Simulation summary

Crystal & Case & Method & Remark & Result \\
\hline
a Ga vacancy with added 3 H near the interface of amorphous HfO2 on amorphous InGa3Zn2O8 & 3.0 Å into the amorphous InGa3Zn2O8 from interface 1 & DFT-HSE06 & one site in one model; includes a wider rearrangement of the stack; this method missed its lab check & E$_{t}$ − E$_{v}$ (+3/0), a-InGa$_{3}$Zn$_{2}$O$_{8}$ 1.58 eV \\
H interstitial near the amorphous Al$_{2}$O$_{3}$/amorphous InGa$_{3}$Zn$_{2}$O$_{8}$ interface & host a-InGa$_{3}$Zn$_{2}$O$_{8}$, depth from interface 1: 0.9 Å, bonded neighbors: 1 O at q = +1, 1 Ga and 1 Zn at q = -1 & HISS & one site in one model; one charge is only metastable; the glass itself may hold the carrier; its depth differs with its charge; the same calculation in HSE06 missed its lab check & E$_{t}$ − E$_{v}$ (+1/-1), a-InGa$_{3}$Zn$_{2}$O$_{8}$ 4.32 eV \\